First-principles data

Formula & Case & Theory & Result \\
\hline
first transition state in the aqueous cleavage of the Si-Si bond of Si(SiH3)F2-SiH3 (a cluster model of silicon) by HF & 6 further explicit waters, etchant at 1 mol/L, associative path; at this point: Si-F forms & B3LYP-D4/C-PCM & Si–Si(leaving group) distance 2.345 Å; imaginary-mode frequency ν_i (magnitude) 43 cm-1; Si-F distance (forming bond) 2.374 Å; angle of the bond being formed to the leaving-group bond 79 ° \\
first intermediate in the aqueous oxidation of the Si-Si bond of Si(SiH3)2F-SiH3 (a cluster model of silicon) by HO2⁻ & 3 further explicit waters, etchant at 1 mol/L, multistep oxidation; at this point: adduct & B3LYP-D4/C-PCM & Si–Si(leaving group) distance 2.351 Å; new Si–O bond length 2.139 Å; angle between the newly formed bond and the leaving-group bond 87 ° \\
third transition state in the aqueous oxidation of the Si-Si bond of SiH2F-SiH3 (a cluster model of silicon) by HO2⁻ & 3 further explicit waters, etchant at 1 mol/L, multistep oxidation; at this point: Si-O forms, Si-Si breaks and O-O breaks & B3LYP-D4/C-PCM & Si–Si(leaving group) distance 2.471 Å; imaginary-mode frequency ν_i (magnitude) 400 cm-1 \\
first intermediate in the aqueous oxidation of the Si-Si bond of SiH2(OH)-SiH2PH2 (a cluster model of phosphorus-doped silicon) by H2O2 & 3 further explicit waters, etchant at 1 mol/L, multistep oxidation; at this point: adduct & B3LYP-D4/C-PCM & Si–Si(leaving group) distance 2.368 Å \\
second transition state in the aqueous cleavage of the Si-Si bond of Si(SiH3)F2-SiH3 (a cluster model of silicon) by HF & 3 further explicit waters, etchant at 1 mol/L, associative path; at this point: Si-Si breaks and 2 H transfers & B3LYP-D4/C-PCM & Si–Si(leaving group) distance 3.597 Å; imaginary-mode frequency ν_i (magnitude) 382 cm-1 \\
aqueous SiH-Si under the dimer of a nine-atom cage cut from Si(100) and capped with H & prior to attack on the bond marked by the dash & B3LYP-D4/C-PCM & Si–Si(leaving group) distance 2.353 Å \\
second intermediate in the aqueous cleavage of the Si-Si bond of Si(OH)3-SiH2OH (a cluster model of silicon) by HF & 3 further explicit waters, etchant at 1 mol/L, associative path; at this point: with the bond broken and a new group on the center & B3LYP-D4/C-PCM & Si–Si(leaving group) distance 4.065 Å; new Si–F bond length 1.612 Å; angle between the newly formed bond and the leaving-group bond 153 ° \\
the intermediate in the aqueous cleavage of the Si-Si bond of SiH3-SiH3 (a cluster model of silicon) by water & 3 further explicit waters, in pure water, direct path with no adduct; at this point: with the bond broken and a new group on the center & B3LYP-D4/C-PCM & Si–Si(leaving group) distance 4.231 Å; new Si–O bond length 1.661 Å; angle between the newly formed bond and the leaving-group bond 40 ° \\
reactant complex of the gas-phase oxidative addition Ru(C2H5)Cp(CO) + Si2H6 → Ru(C2H5)(SiH3)2Cp(CO) & singlet spin state & ωB97X-D3(BJ) & interatomic distance for the Si–Si bond that undergoes cleavage 2.33 Å; Si–Si Mayer bond order (breaking bond) 0.94; r(Ru–Si) for the shorter of the bonds formed in the reaction 2.37 Å; Mayer BO of the shorter Ru-Si bond created by the reaction 0.77; bond distance d_Ru–Si of the longer bond created by the reaction 3.78 Å; MBO of the longer Ru–Si bond formed by the reaction 0.03 \\
gaseous Si(SiMe3)F3⁺ & doublet, cation of: trifluoro(trimethylsilyl)silane & ωB97X-D3(BJ) & interatomic distance d(Si-Si) 2.607 Å; central atom–ligand distance d(Si–F) 1.558 Å; F-Si-F angle (at the central atom) 114 degrees; F-Si-Si angle (at the central atom) 105 degrees \\
second transition state in the aqueous cleavage of the Si-Si bond of Si(SiH3)(OH)2-SiH3 (a cluster model of silicon) by HF2⁻ & 3 further explicit waters, etchant at 1 mol/L, associative path; at this point: Si-Si breaks & B3LYP-D4/C-PCM & Si–Si(leaving group) distance 3.273 Å; imaginary-mode frequency ν_i (magnitude) 69 cm-1 \\
second intermediate in the aqueous cleavage of the Si-Si bond of SiH2(SiH3)-SiH3 (a cluster model of silicon) by OH⁻ & 3 further explicit waters, etchant at 1 mol/L, associative path; at this point: with the bond broken and a new group on the center & B3LYP-D4/C-PCM & Si–Si(leaving group) distance 4.164 Å; new Si–O bond length 1.662 Å; angle between the newly formed bond and the leaving-group bond 43 ° \\